DFT results

[r2SCAN, of the electrons alone, at long wavelengths] TlZn(CN)3 [R-3c]: refractive index (RI) = 1.606, linear birefringence = 0.175